DFT results

compound  symmetry  system  method  remark  result
stannite CCdTS  I4̄2m  -  DFT (r2SCAN)  -  lowest zone-center optical phonon frequency (negative if imaginary) 60.80 1/cm
rhombohedral C₃Si₄Sn₃  R3m  biaxially strained by +1% in the (0001) plane  DFT (r2SCAN)  doubtful: the k-mesh, or the interpolation on it, may be too coarse  lowest zone-center optical phonon frequency (negative if imaginary) 43.44 1/cm
HfTiN2O  I4mm  -1.6% biaxial strain in the (110) plane  BLYP+U  -  lowest zone-center optical phonon frequency (negative if imaginary) 168.6 1/cm; average high-frequency dielectric constant 6.568; directionally averaged long-wavelength refractive index 2.563
trigonal AuNi₂Sn₂  P3m1  -  DFT-PBEsol  -  lowest zone-center optical phonon frequency (negative if imaginary) 64.04 1/cm